Simulation summary

hydroxylated monoclinic HfO2(-111) with 2.3 × 10¹⁴ terminal and 2.3 × 10¹⁴ bridging OH cm⁻², after adsorbing 3.1 × 10¹⁴ HCl cm⁻², surface unit cell of 1.31 nm²
functional: RPBE//r2SCAN+rVV10
remark: a rebuilt layer, which a real surface needn't reach
shift of the vacuum level from the unmodified surface, relative to the potential deep in the slab: 0.59 eV

Si0.5Ge0.5(100), with OH on each dimer's Si and H on its Ge, on alternate sides of the row, after replacing 1.6 OH per nm² by F, surface unit cell of 1.23 nm²
functional: r2SCAN+rVV10
remark: one random arrangement of the alloy; this method missed its lab check on level shifts
shift of the vacuum level from the unmodified surface, relative to the potential deep in the slab: 0.48 eV